Calculated properties

Ti6InGa2 (space group P42/mnm) by r2SCAN → worst-axis ρ0λ 73.1 ×10⁻¹⁶ Ω m²
CaMg6Zr (space group P-6m2) by r2SCAN → worst-axis ρ0λ 21.9 ×10⁻¹⁶ Ω m²
Sr2PtAu (space group P4/mmm) by r2SCAN → worst-axis ρ0λ 17.5 ×10⁻¹⁶ Ω m²
La8Bi3SbTe4 (space group R-3m) by r2SCAN+rVV10 → worst-axis ρ0λ 25.5 ×10⁻¹⁶ Ω m²
K2Ga2Sn (space group I4/mmm) by r2SCAN → worst-axis ρ0λ 91.1 ×10⁻¹⁶ Ω m²
BaPt3Ga4 (space group P4/mmm) by r2SCAN → worst-axis ρ0λ 29.0 ×10⁻¹⁶ Ω m²
La3Nb2P2N4 (space group I4/mmm) by r2SCAN → worst-axis ρ0λ 277 ×10⁻¹⁶ Ω m²
Sc6Ag5 (space group Immm) by r2SCAN → worst-axis ρ0λ 35.6 ×10⁻¹⁶ Ω m²
SrPd2Sb (space group R-3m) by r2SCAN → worst-axis ρ0λ 111 ×10⁻¹⁶ Ω m²
Ba4Zn3Ge (space group Pmm2) by r2SCAN → worst-axis ρ0λ 162 ×10⁻¹⁶ Ω m², degree of spin polarization of the current 3 %
Ca8Pt2Zn (space group Cm) by r2SCAN → worst-axis ρ0λ 34.7 ×10⁻¹⁶ Ω m²
La2MgGe2 (space group P4/mbm) by r2SCAN → worst-axis ρ0λ 41.6 ×10⁻¹⁶ Ω m²
CaNiAs2 (space group Cmcm) by r2SCAN → worst-axis ρ0λ 40.2 ×10⁻¹⁶ Ω m²
MgPdPtCu (space group Pmmm) by r2SCAN → worst-axis ρ0λ 10.8 ×10⁻¹⁶ Ω m²
Ca2Ni3ZnAs4 (space group P-4m2) by r2SCAN → worst-axis ρ0λ 40.8 ×10⁻¹⁶ Ω m²
Ni2PdPt2 (space group C2/m) by r2SCAN → worst-axis ρ0λ 10.4 ×10⁻¹⁶ Ω m², degree of spin polarization of the current 17 %